First-principles data

cubic Pd6Cu2B (Fm-3m)
functional: HSE
remark: doubtful: it includes the strain energy of another functional's geometry
E_f: -0.26 eV per atom